DFT results

Compound  Case  Method  r(Si-As) of the shorter of the two newly formed bonds in the final state [Å]  Bond length d_Si–As in the reaction product (longer of two new bonds) [Å]
clean InAs(111)B-2×2  reaction Si2H6(g) → SiH3* + SiH3* (dissociative adsorption) at two atoms of one trimer (bare As and bare As), 1.92 nm² cell  r²SCAN+rVV10  2.37  2.37